| Formula | Symmetry | Theory | Volume [Å3/atom] |
|---|---|---|---|
| Ag4Mg5Tl | P4/mmm | GGA-PBEsol | 18.9 |